First-principles data

cubic ordered Ga$_{0.25}$Al$_{0.75}$P (space group P$\bar{4}$3m), interstitial carbon, an ordered alloy / DFT (r2SCAN) / minimum C–P interatomic distance in charge state +2 1.63 Å / minimum C–P interatomic distance in charge state +1 1.66 Å / minimum C–P interatomic distance in charge state 0 1.70 Å / minimum C–P interatomic distance in charge state -1 1.77 Å / minimum C–P interatomic distance in charge state -2 1.85 Å